Computed values

formula; symmetry; system; functional; remark; surface energy [J/m²]
full-Heusler SnNi2Ti (110) surface; -; film thickness 6.4 Å; PBEsol; -; 1.70
VGe2O6 (001) surface; C2/c; film thickness 10.4 Å; HSE06; doubtful: it includes the strain energy of another functional's geometry; 1.37
InGa2As3; C2; (100) surface, 18.4 Å film; SG4; doubtful: it includes the strain energy of another functional's geometry; 0.58
BaPtZn; P-6m2; (11-20) surface, 8.8 Å film; HISS; doubtful: it includes the strain energy of another functional's geometry; 0.66
Zr4GeC2S (11-20) surface; P-6m2; film thickness 6.7 Å; r²SCAN+D3(BJ); doubtful: it includes the strain energy of another functional's geometry; 2.44
Ni5Co (001) surface; P2/m; film thickness 12.0 Å; PBEsol; -; 2.24
In2S3 (010) surface; P2_1/m; film thickness 13.6 Å; LDA; doubtful: it includes the strain energy of another functional's geometry; 0.57
Ir2Ca3Ge4 (010) surface; C2/m; film thickness 8.6 Å; r²SCAN+SOC; doubtful: it includes the strain energy of another functional's geometry; 1.03
NaPSe3 (010) surface; C2/m; film thickness 15.3 Å; PBEsol; -; 0.20
YScCr2O8; I-4m2; (100) surface, 10.4 Å film; PBEsol; -; 0.49
In5N2AsSb2 (010) surface; Cm; film thickness 6.0 Å; PBEsol; -; 0.54
SrMg2O3; Immm; (100) surface, 6.7 Å film; r2SCAN; -; 1.44